First-principles data

According to HSE06 (relaxed in HSE06), substitutional F at the O site in a-InGaZnO with In:Ga:Zn = 1:1:4 (O site, original bond lengths 1.84 Å (Ga), 1.99 Å (Zn), 2.18 Å (In), 2.25 Å (Zn)) (remark: a learned potential made the glass; not checked against measurements; one site in one model) has a Fermi level, counted upwards from the conduction band minimum, at which the ion takes two electrons and parts into a neutral O vacancy and a distant ion (charge +1) of 0.45 eV.

According to HSE06 ΔSCF on r2SCAN+rVV10 geometries, an F atom (bonded to Mo; F-Mo 1.84 Å) of intact adsorbed MoF6 on bare m-HfO2(001) surface (0.95 nm⁻² coverage) (remark: not checked against measurements; the surface is metastable, as it has a lower form; partly dissociated, with a bond stretched by over 18%; at best metastable, as a reacted form is lower; a bond of the surface opens; less sure, as electrons probably drifted into a level that the hole pulls down) has a core-level F 1s binding-energy shift (relative to F bonded to Mo in gaseous MoF6) of -2.52 eV.

According to ωB97M-V/SMD//B3LYP-D4, the second transition structure in the aqueous cleavage of the Si-O bond of Si(OH)F2-OSi(OH)3 (a cluster model of SiO2) by OH⁻ in the presence of N(CH3)4⁺ (3 further explicit waters, etchant at 1 mol/L, its parts already together, associative path; at this point: 2 H transfers) has a Si-O Wiberg bond order (bond to the leaving group) of 0.67, an intrinsic atomic orbital charge on the central Si of 1.96 e and an intrinsic atomic orbital charge on the leaving O of -1.03 e.

According to DFT-HSE06, substitutional iodine in trigonal Te (space group P3121) (chemical potentials referenced to the elemental phases) (remark: an unsure finite-size correction; not checked against measurements) has a formation energy with Fermi level in mid gap of 0.46 eV.

At the r2SCAN+rVV10 level, antipolar orthorhombic (Pbca) HfO2 with La on 12.5% of the cation sites and compensating vacancies on 3.12% of the O sites, with the dopants filling adjacent cation planes in turn, normal to the polar phase's a axis (variable-cell relaxation to zero stress, Hf28La4O62 supercell) shows a mean Bader charge of La of 2.15 e, a mean Bader charge of Hf of 2.72 e and a mean Bader charge of O of -1.37 e.

At the LAK on r2SCAN geometries level, ZnTe (F-43m) with Cu on 6.25% of the Zn sites (1.1×10²¹ cm⁻³) (periodic array of neutral dopants, at the undoped r2SCAN+rVV10 lattice, no spin-orbit coupling) (remark: not checked against measurements) shows an energy of the conduction valley at L relative to the band edge (undoped host) of 0.256 eV and a change on doping in the energy of the conduction valley at L relative to the band edge of 0.003 eV.

At the LC-ωPBE level, a Si dangling bond (backed by two Si and one Ge, a centre of the Pb family) near the interface of SiO2 on strained Si0.5Ge0.5(001), lattice-matched in-plane to Si (0.9 Å into the Si0.5Ge0.5 from interface 1, total charge 0, reaction: Si• + HF → Si-F + H) (remark: one path at one site in one model; an end point may not be fully relaxed; not checked against measurements) shows a reaction energy from separated reactants to separated products of 0.15 eV.

According to rev-vdW-DF2, SiH3N(CH3)2 adsorbed on Ni-terminated δ-Ni2Si(100) (axes b < a < c) precovered with 3.8 N(CH3)2 per nm² (1.05 nm² cell) (remark: this method missed its lab check on clean surfaces; the surface itself rearranges; the layer rearranges into a higher form than its reference, and a lower one may exist; an adsorbed state may be short-lived; it may split as it lands) has a change in adsorption energy from the clean surface (positive if weaker) of 0.92 eV.

According to harmonic transition-state theory on rev-vdW-DF2, the reaction ZrCpCl2* + AlH3Cl* → ZrHCpCl2* + AlH2Cl* on Al-terminated D023-ZrAl3(110) (remark: this method missed its lab check on barriers) has a log10 of the forward rate constant in s⁻¹ (200 °C, per site at unit coverages) of 3.0, a log10 of the forward rate constant in s⁻¹ (300 °C, per site at unit coverages) of 4.8, a log10 of the forward rate constant in s⁻¹ (400 °C, per site at unit coverages) of 6.1 and a log10 of the backward rate constant in s⁻¹ (300 °C, per site at unit coverages) of 0.8.

According to DFT-HSE06, a defect pair of an iron-for-gallium substitution and a fluorine-for-nitrogen substitution in wurtzite GaN (charge +2, spin 5/2, about Cs symmetry, nucleus: Ga with 4 N at 1.93 to 1.96 Å, 3.2 Å from the atom with the most spin, mean of 2 alike, the lower in isotropic coupling's size of 2 such) has a quadrupole coupling eQVzz/h of ⁶⁹Ga of -9.17 MHz, a field-gradient asymmetry η of 0.86, a net spin on the atom (in its Voronoi cell) of 0.011 electrons, a net s spin on the atom (in its PAW sphere) of 0.002 electrons, a net p spin on the atom (in its PAW sphere) of 0.006 electrons and a net d spin on the atom (in its PAW sphere) of 0.004 electrons.

According to DFT-HSE06, Au migration by the interstitial mechanism in cubic Sc2O3 (space group Ia-3) (path: the lowest for long-range travel, charge +1) (remark: a rival form or path lies close; not checked against measurements) has a migration volume (positive if pressure raises the barrier) of 7.0 Å³, a slope of the migration barrier with tensile biaxial strain in the (001) plane (minimum over orientations) of -125 meV/%, a slope of the migration barrier with tensile biaxial strain in the (001) plane (maximum over orientations) of -47 meV/%, a slope of the migration barrier with tensile strain under uniaxial stress along [110] (minimum over orientations) of -151 meV/% and a slope of the migration barrier with tensile strain under uniaxial stress along [110] (maximum over orientations) of 78 meV/%.

At the DFT-HSE06 level, a defect pair of a hafnium-for-silicon substitution and a carbon-for-silicon substitution in low quartz (SiO2) (charge +1, spin 1/2, about C1 symmetry, nucleus: Si with 4 O at 1.60 to 1.62 Å, 3.38 Å from the atom with the most spin) (remark: the isotropic part lacks core polarization) shows a principal ²⁹Si hyperfine value (smallest in size) of 0.28 MHz, a principal ²⁹Si hyperfine value (middle in size) of 1.78 MHz and a principal ²⁹Si hyperfine value (largest in size) of 1.92 MHz.

At the r2SCAN with HSE06 band edges level, a lead-for-aluminum substitution in YAl3N4 (space group Cm) (ordered alloy, Wyckoff position 2a, coordinated by 4 N at an average distance of 1.96 Å) (remark: a charge may not be stable; such peaks were too low in GaN; this method missed its lab check on levels) shows an emission peak if radiative (hole capture at charge 0) of 1.20 eV.

At the RPBE+D4 level, Zn at the coherent interface of Cu(111) with two sheets of h-BN (one solute atom per 0.66 nm², matched at 1:1 surface cells, rotated by 0°, BN strained by 0.7% and 0.7%) (remark: not checked against measurements; an idealized interface, with no sites tried inside the BN) shows a segregation energy from a substitutional site in bulk Cu (negative if bound) (most stable site) of -0.28 eV.

At the r2SCAN+rVV10 level, a bilayer of MoSSe (S-Mo-Se from the bottom) on MoSSe (Se-Mo-S from the bottom) sliding from AbA BcB to AbA CaC stacking (under a vertical pressure of 8 GPa, sites lettered from the bottom, anions in capitals) (remark: not checked against measurements) shows a peak interlayer shear stress of 1694 MPa, a 2D elastic constant C11 of one layer of 132.2 N/m and a 2D elastic constant C12 of one layer of 31.5 N/m.

At the DFT-HSE06 level, a rhenium-for-gallium substitution in β-Ga2O3 (charge +2, spin 1, on the Ga site with 6 O at a mean 2.00 Å, about C1 symmetry, nucleus: Ga with 4 O at 1.82 to 1.87 Å, 3.4 Å from the atom with the most spin) shows a quadrupole coupling eQVzz/h of ⁶⁹Ga of 20.7 MHz, a field-gradient asymmetry η of 0.10, a net spin on the atom (in its Voronoi cell) of 0.007 electrons, a net s spin on the atom (in its PAW sphere) of 0.003 electrons, a net p spin on the atom (in its PAW sphere) of 0.004 electrons and a net d spin on the atom (in its PAW sphere) of 0.002 electrons.

At the HISS level, a gallium dangling bond back-bonded to three N atoms with an O atom added, near the interface of Si3N4 on the polar faces of GaN (0.6 Å inside GaN from interface 1, Si3N4/GaN on the (0001) Ga face) (remark: one site in one model; a metastable level in HSE06; the glass itself may hold the carrier; a lower structure may be missing; the passivant also bonds to other atoms; the defect moves or rebonds away from this site; the same calculation in HSE06 missed its lab check) shows a transition level above valence band of GaN (0/-1) of 0.78 eV.

According to r2SCAN+rVV10, Pbca-type antipolar HfO2 with a cation-site Y fraction of 12.5% and a compensating O-site vacancy fraction of 3.12%, dopants filled successively into adjacent cation planes normal to the polar-phase c axis (variable-cell relaxation to zero stress, Hf28Y4O62 supercell) has a volume per cation site of 33.56 Å³.

According to HSE06 on r2SCAN geometries, an O atom (bonded to 3 Ga; 3.23 Å from the defect) at interstitial H (charge +1; as a hydroxyl; nearest metals Ga at 2.4 Å, Ga at 2.4 Å, Ga at 2.4 Å, Ga at 2.5 Å and Ga at 2.9 Å) in amorphous Ga-Zn mixed oxide with a molar Ga-to-Zn ratio of 5:1 (remark: such values missed their lab check; a learned potential made the glass) has a quadrupole coupling C_Q of ¹⁷O of 5.93 MHz.

According to PBEsol on rescaled r2SCAN geometries, decohesion between adjacent (10-11) planes in LiNbO3 (space group R3c) (LiNbO3 structure type, corrugated cleavage plane, 0.60 Å interlock, both surfaces O-terminated) (remark: not checked against measurements; this cut was chosen for its relaxed work, and a flat one may break fewer bonds) has a peak traction (in rigid separation, estimated at r2SCAN's peak opening) of 26.0 GPa.

According to LAK on r2SCAN geometries, an H atom (neighbours In at 1.83 Å (which has 4 O), In at 1.91 Å (5 O); nearest O at 2.88 and 2.95 Å) at an O vacancy holding one H (charge -1; as H on metal; the missing O was bonded to 3 In; nearest metals In at 1.8 Å, In at 2.0 Å, In at 3.0 Å, In at 3.5 Å and Zn at 3.5 Å) in amorphous In-Zn mixed oxide with a molar In-to-Zn ratio of 2:1 (remark: such values missed their lab check, which had only other elements; a learned potential made the glass; it may ionize in a larger cell; metals trap two of the electrons, and in HSE06 such forms are almost never as stable as charge +1; includes a lasting rearrangement of the glass) has a quadrupole coupling C_Q of ²H of 0.080 MHz and a field-gradient asymmetry η of 0.04.

At the r2SCAN ΔSCF on r2SCAN+rVV10 geometries level, a surface Ti atom (bonded to 5 N, and to N of the adsorbate; level with the adsorbate-free surface's top heavy atom; one of 2 alike) beside the adsorbed product of the step N2H4 → NHNH2* + H* (N2H4 dissociates at a bond to H) on bare TiN(100) (coverage 0.86 per nm²) (remark: its lab check passed, but had no case like this; the program warned about the relaxation's electronic state; its calibration, in a metal, may not carry over; the product may have lower forms) shows a core-level Ti 2p3/2 binding energy (from the Fermi level, calibrated to one measured line) of 455.00 eV.

At the DFT-PBEsol level, cation–anion co-doped tetragonal HfO2 (P42/nmc) with La on 3.12% of cation sites and H on 1.56% of anion sites (zero stress, one Hf31LaO63H special quasirandom structure (SQS)) (remark: the same calculation in r2SCAN+rVV10 missed its lab check; the tetragonal cell is distorted, and is tetragonal only on average; the cell is held, and may deform if free; linear only in small fields; functionals disagree widely) shows a mean static permittivity (at fixed strain) of 80.1, a lowest principal static permittivity (at fixed strain) of 20.1, a middle principal static permittivity (at fixed strain) of 88.2 and a highest principal static permittivity (at fixed strain) of 132.1.

According to DFT-r2SCAN, migration of the Fe(Y)–V(Y) pair in cubic Y2O3 (space group Ia-3) (path: the lowest for long-range travel, charge -3) (remark: a rival form or path lies close; not checked against measurements) has a migration volume (positive if pressure raises the barrier) of -3.0 Å³.